r2SCAN predicts that Cr substituting for W in a sheet of WMoTe4 (1 in 6) has an ionization potential of 4.96 eV. vdW-DF-cx gives ordered Hg0.5Zn0.5S0.75Se0.25 [Cm] a heat of formation of -0.54 eV atom⁻¹. PBEsol predicts that a neutral F vacancy in RbGeFBr2 [P21/m] (40-atom cell) has a total spin magnetic moment of the cell of 1 Bohr magnetons and a largest on-site spin moment of 0.394 Bohr magnetons. PBEsol predicts that the (001) face of RhCo [P2/m] (12.6 Å thick) has a ⟨d_NN⟩ of 2.493 angstrom, a film thickness measured between the outermost atomic centers of 10.57 angstrom and a shortest interatomic distance of 2.445 angstrom.